Crystal & Symmetry & Functional & Magnetic moment [μB per atom] \\
\hline
PdTiO4 & Cmmm & HSEsol & 0.00 \\
MgMn2B4 & Immm & r²SCAN & 0.00 \\